Formula  Case  Functional  Result  expt.
zinc blende GaAs  at 1.5 GPa  DFT-PBEsol  lattice constant a 5.623 Å; density 5.405 g/cm³; mean distance to the nearest neighbour 2.435 Å; shortest distance from As to its first shell of neighbours 2.435 Å; longest distance from As to its first shell of neighbours 2.435 Å; change in volume -2.010 %  GaAs (F-43m) at ambient pressure: density 5.3 g/cm³ (298 K); GaAs (zincblende, F-43m) at ambient pressure: a = 5.653 Å (table headed low temperature)
rock salt SrS  -  DFT-PBE  computed band gap 2.43 eV  band gap 4.3 eV (rock salt, indirect)